Simulation summary

When V6O13 [C2/m] is calculated with optB88-vdW//rev-vdW-DF2 (remark: not checked against measurements; its phonons are doubtful; open d shells are described poorly without a U), the free energy of formation at 200 °C from solid vanadium and O2 gas at 1 bar, with harmonic phonons is -2.265 eV/atom, the free energy of formation at 300 °C from solid vanadium and O2 gas at 1 bar, with harmonic phonons is -2.202 eV/atom and the free energy of formation at 400 °C from solid vanadium and O2 gas at 1 bar, with harmonic phonons is -2.140 eV/atom. When the gas-phase dissociative electron attachment e⁻ + Si(OH)(OMe)3 → Si(OMe)3⁻ + OH is calculated with PBE0-D3(BJ)//ωB97X-D3(BJ) (remark: not checked against measurements), the thermochemical threshold at 0 K is 4.34 eV.